LDA run on chalcopyrite magnesium silicon arsenide, substitutional Fe impurity at the Si site (Fe_Si), 1 in 8 (remark: doubtful: it includes the strain energy of another functional's geometry) finished: substitution energy E_sub = 2.09 eV
HISS run on CrBr2 in P42/mnm, (001) surface, 5.6 Å film finished: electron affinity = 4.88 eV
r²SCAN run on ordered Mg0.2Hg0.8Te in R3m, no. 160 finished: a-axis length = 4.640 Å, c-axis length = 56.58 Å, density = 6.917 g/cm3, average nearest-neighbor distance = 2.832 Å, shortest interatomic distance = 2.807 Å
HSE run on (010)-oriented Y2FeNiGe4 surface in Amm2, no. 38, 10.2 Å film finished: magnetization M = 0.39 μB/atom
HSE run on TiGe2, (0001) film, about 11 Å thick, with V for the outermost Ti finished: calculated VBM–CBM gap = 0.00 eV
PBEsol+DMFT run on Ta4V3C7 in R-3m, no. 166, substitutional Mn impurity at the vanadium site (Mn_V) (site 2 of 2), 11.1% Mn finished: maximum long-time d-shell magnetic moment in the paramagnetic phase = 1.729 μB, maximum instantaneous local moment of a d shell = 2.429 μB
r²SCAN run on Bi2Sb2As3P in Cm finished: formation energy per atom = 0.02 eV per atom
r²SCAN run on Y2Sc2Sb3Te in Cmmm, no. 65 finished: density = 5.660 g/cm3, average nearest-neighbor distance = 3.002 Å, a-axis length = 8.594 Å, b-axis lattice constant = 12.10 Å, c-axis length = 4.292 Å, mean nearest-neighbour (NN) distance of scandium for a coordination number of 6 = 3.034 Å
r²SCAN run on Ti2GaN in P63/mmc, no. 194, substitutional Ge impurity at the Ga site (Ge_Ga), 1 in 8 finished: DOS within ~0.4 eV of EF = 0.419 states/eV per atom
HSE run on LaYFe2CSi2 in Cm, no. 8 finished: volume = 16.2 Å^3/atom
GGA-PBEsol run on Sc8AgGa2 in C2/m finished: a-axis length = 16.45 Å, b-axis lattice constant = 4.612 Å, c-axis length = 6.350 Å, density = 4.311 g/cm3, average nearest-neighbor distance = 2.805 Å, conventional unit-cell parameter β = 103.9 degrees
HSE run on BaAg2Al2 in P4/nmm, (100) surface, 9.2 Å film finished: calculated VBM–CBM gap = 0.00 eV
HSE run on CdZnTe2 in C2, Al substituting for Cd (site 2 of 3), 1 in 9 finished: calculated max. energy gap near EF = 1.587 eV, calculated electronic gap between occupied and empty levels = 0.000 eV
HSE run on ScZrRu2 in Fm-3m, no. 225 (remark: doubtful: the average over energy may be far from the value at the Fermi level itself, and can even change the other way) finished: DOS within ~0.4 eV of EF = 0.352 states/eV per atom
GGA-PBEsol run on (100)-oriented Ti4Fe surface in I4/m, no. 87, 7.1 Å film finished: DOS within ~0.2 eV of EF = 1.460 states/eV per atom
HSE run on (110)-oriented AcSCl surface in F-43m, no. 216, 7.4 Å film finished: E_vac − E_VBM = 5.36 eV